Au(001) on SrF2(111) (fluorite structure) / r2SCAN+rVV10 (remark: this method failed a lab check: a work of adhesion's change between two substrates) / ideal work of separation 0.450 J/m2 / min(W$_{sep}$, 2γ_metal) 0.447 J/m2 / contact angle 133 degrees
2D heterostructure HfSe$_{2}$/GaSe / r2SCAN+rVV10 with HSE06 band edges / CBO (HfSe$_{2}$ − GaSe) -1.37 eV
V$_{5}$Si$_{3}$ (100) deposited on Ca$_{4}$As$_{2}$O (001) / r2SCAN+rVV10 (remark: this method failed a lab check: work of separation) / ideal work of separation 1.90 J/m2
2D heterostructure MoSe$_{2}$/MgAl$_{2}$Se$_{4}$ / r2SCAN+rVV10 with HSE06 band edges (remark: this method failed a lab check: barrier for holes) / VBO (MgAl$_{2}$Se$_{4}$ − MoSe$_{2}$) 0.213 eV
Ga$_{0.7}$Ta$_{0.3}$O$_{1.8}$ on GaN / dielectric-dependent PBE0 (remark: a learned potential made the glass) / theoretical E$_{g}$ (insulator) 5.65 eV
Na (111) deposited on CaGa$_{2}$As$_{2}$ (10-14), fit 2 / r2SCAN+rVV10 / minimum distance across the interface d$_{min}$ 2.81 angstrom / dipole potential step across the interface -0.869 eV
Ag$_{3}$Sn (100) deposited on t-HfO$_{2}$ (101) / r2SCAN+rVV10 (remark: this method failed a lab check: work of separation) / ideal work of separation 0.700 J/m2
F-43m ScNiSb(100) on Pbam PbZrO3(001) / r2SCAN+rVV10 with HSE06 band edges / VBO (ScNiSb − PbZrO$_{3}$) 3.47 eV / CBO (ScNiSb − PbZrO$_{3}$) 0.297 eV
P6/mmm ThNi2(10-10) on F-43m CdTe(110) / r2SCAN+rVV10 / minimum distance across the interface d$_{min}$ 2.51 angstrom / dipole potential step across the interface 0.468 eV
InGaO$_{3}$ (0001) deposited on FeP$_{2}$ (001) / r2SCAN+rVV10 with HSE06 band edges / VBO (InGaO$_{3}$ − FeP$_{2}$) -2.58 eV / CBO (InGaO$_{3}$ − FeP$_{2}$) -0.897 eV
PtCoO$_{2}$ (0001)/InSe (0001) [P-6m2] contact / r2SCAN+rVV10 with HSE06 band edges (remark: this method failed a lab check: a barrier's change between two metals on one substrate) / electron injection barrier 0.204 eV / hole injection barrier 0.898 eV
Pt$_{2}$Ge$_{3}$ (100) deposited on Cu (110), fit 2 / r2SCAN+rVV10 / ideal work of separation 2.88 J/m2 / minimum distance across the interface d$_{min}$ 2.33 angstrom / interfacial contact potential 0.102 eV
B2 CaCd [Pm-3m] / r²SCAN / incompressibility 35 GPa
Sr$_{2}$Nb$_{5}$O$_{9}$ (001) deposited on CaF$_{2}$ (110) / r2SCAN+rVV10 / minimum distance across the interface d$_{min}$ 2.18 angstrom / dipole potential step across the interface 0.705 eV
R-3 CaPdF6(01-12) on P63mc ZnO(11-20) / r2SCAN+rVV10 / ideal work of separation 0.914 J/m2 / minimum distance across the interface d$_{min}$ 2.05 angstrom / dipole potential step across the interface 0.765 eV
L12 ZrAl$_{3}$ [Pm-3m, no. 221] / r²SCAN / modulus of rigidity 75 GPa / Young's modulus (Y) 184 GPa [experiment: ZrAl3 (phase not stated): Young's modulus 196 GPa (phase of the measured sample not explicitly stated)]